[r2SCAN] HfTiAg (P4/nmm): formation energy = -0.05 eV per atom
[PBEsol] Ti2W (I4/mmm): volume = 16.1 Å³ per atom
[r2SCAN] L12 VPd3, +2.25% uniaxial strain along [111], other dimensions held (remark: not the ground state): magnetic moment = 0.37 μB per atom
[PET-OMat-S (machine-learned potential)] Cs2LiAlCl6 (P-3m1) (remark: without LO-TO splitting): highest zone-center phonon = 396 cm⁻¹